Calculated properties

| Crystal | Space group | System | Functional | Cell volume per atom [A^3/atom] |
|---|---|---|---|---|
| VOsSb | F-43m, cubic | - | PBEsol | 18.2 |
| Mg2CdPd3Zn2 | Immm | - | PET-MAD-S 1.6 (machine-learned potential) | 15.7 |
| Au₄AgIn | C2/m, monoclinic | - | PBEsol | 17.5 |
| Ta₄Nb₄NiPd₃ | I4mm, tetragonal | - | r2SCAN | 16.6 |
| NaLi2AcP2 | P-3m1 | - | r2SCAN+D3(BJ) | 19.9 |
| WRu3Ga2 | P4/mmm | - | PBEsol | 13.8 |
| LiLuC2O6 | R-3 | +0.8% uniaxial strain along [0001] | r2SCAN+D4 | 10.4 |
| CaYIr₂Rh₂ | Imm2, orthorhombic | - | r2SCAN+SOC | 17.7 |
| Na₂AgNbO₄ | I-42m, tetragonal | - | PBEsol | 15.7 |
| InGa₂P₂Sb | Imm2, orthorhombic | -0.75% uniaxial strain along [010] | MS2 | 24.4 |
| Mg2PI | R3m | - | PBEsol | 24.2 |
| MgCdTeS | Cm, monoclinic | - | PET-MAD-S 1.6 (machine-learned potential) | 28.6 |